With rVV10, we obtain for Ta3MnS8 (R-3m) a bulk modulus B_0 of 41 GPa.

With r²SCAN, we obtain for SrZrO3 (Pnma) (-1% biaxial strain in the (001) plane) a distance from O to its farthest first-shell neighbor of 2.098 Å and an out-of-plane strain ε_⊥ for the (001) orientation of 0.795 %.

With HSE06+D3, we obtain for rhombohedral HfLi2Cl6 (#148) (-1% uniaxial strain along [11-20]) a calculated VBM–CBM gap of 5.6 eV.

With HISS, we obtain for trigonal AlGaNP (#156) (remark: without LO-TO splitting) a maximum zone-center phonon frequency (no LO-TO splitting) of 775 cm^-1.

With optB88-vdW, we obtain for rhombohedral ordered MgSe0.5Te0.5 (#166) a bulk modulus B_0 of 55 GPa.

With MACE-MPA-0 (machine-learned potential), we obtain for trigonal NbTa2SiC4 (#156) an E_form of 0.0 eV per atom.

With GGA-PBEsol, we obtain for tetragonal YSrSi (#139) a calculated VBM–CBM gap of 0.0 eV.

Calculations on tetragonal CuNaC2 (#123) (+2% biaxial strain in the (110) plane) with vdW-DF-cx yield an average volume per atom of 18 Å3/atom.

Calculations on hexagonal Sc2PBi (#194) with vdW-DF3-opt1 yield a DOS near E_F (about ±0.2 eV) of 0.622 states/eV per atom.

Calculations on Ti2VSi6 (C222) with r²SCAN yield an average volume per atom of 13 Å3/atom.

Calculations on B19 PtV (#51) (+0.8% uniaxial strain along [010]) with MACE-MPA-0 (machine-learned potential) yield a lowest zone-centre optic mode frequency (negative when imaginary) of 75.66 cm^-1.

Calculations on hexagonal AlGaPd2Mg4 (#187) with optB86b-vdW yield a calculated VBM–CBM gap of 0.0 eV.

Calculations on SnSSe (I41md) (+1% uniaxial strain along [110]) with BLYP yield an average volume per atom of 29 Å3/atom.

Calculations on tetragonal ordered Ge0.25Si0.75 (#115) (at 1.5 GPa) with GGA-PBEsol yield an average volume per atom of 20 Å3/atom.

With r²SCAN, we obtain for tetragonal VDyO4 (#141) a largest on-site spin moment of 4.858 μB. In the lab, VDyO4 (I41/amd) shows an ordered moment of 9 μB (for Dy, 1.85 K).

With G0W0+BSE, we obtain for K2NiF4-type SnBa2O4 (+1.5% uniaxial strain along [100]) an E_b^exc of the direct-exciton ground state of 0.514 eV, an excitation energy of the lowest-lying bright excitonic state of 4.759 eV and an index of refraction at 589 nm (excitons included) of 2.018.

With GAM, we obtain for Sn4PbGeSi2 (I-4) an E_form of 0.2 eV per atom.

Calculations on CsZn4P2As (P4/mmm) with GGA-PBEsol yield an E_form of -0.3 eV per atom.

Calculations on monoclinic ordered SnSe0.5S0.5 (#6) with LAK yield a calculated VBM–CBM gap of 0.6 eV.

Calculations on trigonal ordered Sn0.375Ge0.375Si0.25 (#156) with MACE-MPA-0 (machine-learned potential) yield a shear modulus (VRH average) of 23.22 GPa, a modulus of elasticity (Hill average) of 61.48 GPa, a c11 of 91.46 GPa, a c12 of 46.45 GPa, a c13 of 35.87 GPa and a c33 of 104.3 GPa.

Calculations on tetragonal AuKC2 (#123) with SevenNet-0 (machine-learned potential) yield an average volume per atom of 25 Å3/atom.

Calculations on tetragonal MoY2O2 (#139) with WC (remark: not the ground state) yield a DOS near E_F (about ±0.2 eV) of 0.386 states/eV per atom and a largest on-site spin moment of 2.842 μB.

With rVV10, we obtain for monoclinic LiSeO3F (#12) (on the lattice of LiSO3F) (remark: without LO-TO splitting) a maximum zone-center phonon frequency (no LO-TO splitting) of 936 cm^-1.

With LDA, we obtain for orthorhombic In2TiY2 (#71) (on the lattice of Y2ScIn2) a DOS near E_F (about ±0.2 eV) of 1.276 states/eV per atom, a spin polarization ratio near the Fermi energy of 14.73 % and a largest on-site spin moment of 1.015 μB.

With r²SCAN, we obtain for tetragonal InWTi2 (#123) (remark: without LO-TO splitting) a maximum zone-center phonon frequency (no LO-TO splitting) of 291 cm^-1.

With GGA-PBEsol, we obtain for tetragonal CuZr2H2 (#139) a DOS near E_F (about ±0.2 eV) of 0.691 states/eV per atom, an isotropically averaged Drude plasma energy of 4.001 eV, a ħω_p,ab of 4.155 eV, a ħω_p,c of 3.673 eV, a mean ρ_0 × λ over crystal directions of 10.25 10⁻¹⁶ Ω m² and an in-plane ρλ product of 9.415 10⁻¹⁶ Ω m².

With optB88-vdW, we obtain for Sr2PdPtSn6 (Amm2) an average volume per atom of 28 Å3/atom.

Calculations on ScZr5 (P-62m) with LAK yield a DOS near E_F (about ±0.2 eV) of 0.675 states/eV per atom.

With HSE, we obtain for tetragonal ordered In0.25Al0.75Sb (#121) (-2% biaxial strain in the (100) plane) a calculated VBM–CBM gap of 1.5 eV.

With r²SCAN, we obtain for rhombohedral NiCoYLaSe6 (#146) an E_form of -1.1 eV per atom.

Calculations on monoclinic CdSbO2F (#11) with r2SCAN+rVV10 yield an average volume per atom of 15 Å3/atom.

Calculations on CsSrScI6 (P312) with LDA (remark: doubtful: it includes the strain energy of another functional's geometry) yield an E_form of -1.8 eV per atom.